Calculated properties

ordered ScAs₀.₅Sb₀.₅ (R-3m)
functional: r2SCAN
mass per unit volume: 5.184 g/cm³
mean nearest-neighbour (NN) spacing: 2.804 angstrom
cell parameter a: 3.997 angstrom
unit-cell parameter c: 19.91 angstrom
average nearest-neighbor distance at the 6-coordinate Sc site: 2.844 angstrom

Ru4IrRhSi2 (P-4m2)
functional: PBEsol
mass per unit volume: 11.66 g/cm³
mean nearest-neighbour (NN) spacing: 2.531 angstrom
cell parameter a: 4.492 angstrom
unit-cell parameter c: 5.331 angstrom
average nearest-neighbor distance at the 8-coordinate Ru site: 2.603 angstrom

TaNbAs2 (Pc)
functional: r2SCAN
mass per unit volume: 10.06 g/cm³
mean nearest-neighbour (NN) spacing: 2.616 angstrom
cell parameter a: 4.882 angstrom
lattice parameter b: 4.883 angstrom
unit-cell parameter c: 6.354 angstrom
conventional-cell β: 112.6 °

Sc₂GeSe₄ (P-1)
functional: HSE06
mass per unit volume: 4.674 g/cm³
mean nearest-neighbour (NN) spacing: 2.645 angstrom
cell parameter a: 7.350 angstrom
lattice parameter b: 7.547 angstrom
unit-cell parameter c: 7.797 angstrom

RhFe3 (Pmmn)
functional: PBEsol
remark: doubtful
mass per unit volume: 10.11 g/cm³
mean nearest-neighbour (NN) spacing: 2.454 angstrom
cell parameter a: 4.006 angstrom
lattice parameter b: 4.996 angstrom
unit-cell parameter c: 4.437 angstrom
average nearest-neighbor distance at the 12-coordinate Fe site: 2.502 angstrom

Pb₂SnSTe₂ (I4/mmm)
functional: r2SCAN
mass per unit volume: 7.141 g/cm³
mean nearest-neighbour (NN) spacing: 3.037 angstrom
cell parameter a: 4.497 angstrom
unit-cell parameter c: 18.87 angstrom
average nearest-neighbor distance at the 6-coordinate Sn site: 3.169 angstrom

InAlB₂Sb₄ (I-42m)
functional: r2SCAN
mass per unit volume: 5.454 g/cm³
mean nearest-neighbour (NN) spacing: 2.459 angstrom
cell parameter a: 5.733 angstrom
unit-cell parameter c: 12.05 angstrom
average nearest-neighbor distance at the 2-coordinate Sb site: 2.384 angstrom

Mn₃Pd₁₁ (C2/m)
functional: PBEsol
mass per unit volume: 10.98 g/cm³
mean nearest-neighbour (NN) spacing: 2.711 angstrom
cell parameter a: 8.589 angstrom
lattice parameter b: 3.900 angstrom
unit-cell parameter c: 12.19 angstrom
conventional-cell β: 98.36 °

CTe2 (Cmce)
functional: HSE06+D3
mass per unit volume: 3.957 g/cm³
mean nearest-neighbour (NN) spacing: 1.899 angstrom
cell parameter a: 7.369 angstrom
lattice parameter b: 6.450 angstrom
unit-cell parameter c: 9.437 angstrom
Te-site bond distance averaged over the first neighbor shell: 1.899 angstrom

RuAg6Pd2 (Immm)
functional: r2SCAN
mass per unit volume: 10.73 g/cm³
mean nearest-neighbour (NN) spacing: 2.783 angstrom
cell parameter a: 4.109 angstrom
lattice parameter b: 8.432 angstrom
unit-cell parameter c: 8.585 angstrom
average nearest-neighbor distance at the 12-coordinate Ag site: 2.860 angstrom

Ti2Pt3Rh3 (R-3m)
functional: r2SCAN
mass per unit volume: 14.18 g/cm³
mean nearest-neighbour (NN) spacing: 2.736 angstrom
cell parameter a: 5.474 angstrom
unit-cell parameter c: 13.40 angstrom
average nearest-neighbor distance at the 12-coordinate Pt site: 2.737 angstrom

Nb₇W₆O₃₀ (P3)
functional: r2SCAN
mass per unit volume: 6.560 g/cm³
mean nearest-neighbour (NN) spacing: 1.917 angstrom
cell parameter a: 5.337 angstrom
unit-cell parameter c: 22.91 angstrom

Tl₂In₂SbTe₃ (Imm2)
functional: PBEsol
mass per unit volume: 7.993 g/cm³
mean nearest-neighbour (NN) spacing: 3.003 angstrom
cell parameter a: 6.162 angstrom
lattice parameter b: 6.257 angstrom
unit-cell parameter c: 12.32 angstrom
average nearest-neighbor distance at the 6-coordinate Tl site: 3.131 angstrom

Zr₃Co₃Zn₂Hg (Ama2), ordered Pm structure with 67% unlike-atom pairs
functional: r2SCAN
mass per unit volume: 8.931 g/cm³
mean nearest-neighbour (NN) spacing: 2.577 angstrom
cell parameter a: 6.682 angstrom
lattice parameter b: 12.04 angstrom
unit-cell parameter c: 7.225 angstrom

Cd₃Sn₂S₃Te₂ (R3m)
functional: PBEsol
mass per unit volume: 6.385 g/cm³
mean nearest-neighbour (NN) spacing: 2.818 angstrom
cell parameter a: 4.095 angstrom
unit-cell parameter c: 49.76 angstrom
average nearest-neighbor distance at the 6-coordinate Cd site: 2.839 angstrom

PdPtB (Cm)
functional: r2SCAN
mass per unit volume: 13.38 g/cm³
mean nearest-neighbour (NN) spacing: 2.121 angstrom
cell parameter a: 8.993 angstrom
lattice parameter b: 6.431 angstrom
unit-cell parameter c: 6.993 angstrom
conventional-cell β: 129.9 °

Pb₃SSe₂ (C2/m), ordered Immm structure
functional: HSE06
mass per unit volume: 7.903 g/cm³
mean nearest-neighbour (NN) spacing: 3.025 angstrom

Ta4Se3S5 (Cm), Cm order with 50% unlike pairs
functional: r2SCAN+D3(BJ)
mass per unit volume: 7.429 g/cm³
mean nearest-neighbour (NN) spacing: 2.489 angstrom
cell parameter a: 11.79 angstrom
lattice parameter b: 6.813 angstrom
unit-cell parameter c: 7.342 angstrom
conventional-cell β: 121.8 °

Cu₂CaGeTe₄ (Ama2)
functional: PBEsol
mass per unit volume: 5.891 g/cm³
mean nearest-neighbour (NN) spacing: 2.622 angstrom
cell parameter a: 10.44 angstrom
lattice parameter b: 8.237 angstrom
unit-cell parameter c: 9.842 angstrom

Ti₃CoS₆ (R-3)
functional: PBEsol
mass per unit volume: 4.205 g/cm³
mean nearest-neighbour (NN) spacing: 2.315 angstrom
cell parameter a: 5.726 angstrom
unit-cell parameter c: 16.48 angstrom
average nearest-neighbor distance at the 6-coordinate Co site: 2.280 angstrom

Mo₄W₅ (P-3m1)
functional: r2SCAN
mass per unit volume: 15.24 g/cm³
mean nearest-neighbour (NN) spacing: 2.729 angstrom
cell parameter a: 4.474 angstrom
unit-cell parameter c: 8.191 angstrom
average nearest-neighbor distance at the 14-coordinate Mo site: 2.918 angstrom

In₂B₄AsPSb₄ (Cm)
functional: r2SCAN
mass per unit volume: 5.725 g/cm³
mean nearest-neighbour (NN) spacing: 2.236 angstrom
cell parameter a: 24.86 angstrom
lattice parameter b: 3.405 angstrom
unit-cell parameter c: 5.951 angstrom
conventional-cell β: 94.69 °

WNb₃Se₈ (P-6m2)
functional: r2SCAN+D3(BJ)
mass per unit volume: 6.964 g/cm³
mean nearest-neighbour (NN) spacing: 2.580 angstrom
cell parameter a: 3.414 angstrom
unit-cell parameter c: 25.86 angstrom
average nearest-neighbor distance at the 6-coordinate Nb site: 2.588 angstrom

Zr₅Ir₄Co (P4/mmm)
functional: PBEsol
mass per unit volume: 12.58 g/cm³
mean nearest-neighbour (NN) spacing: 2.800 angstrom
cell parameter a: 3.110 angstrom
unit-cell parameter c: 17.52 angstrom
Ir-site bond distance averaged over the first neighbor shell: 2.944 angstrom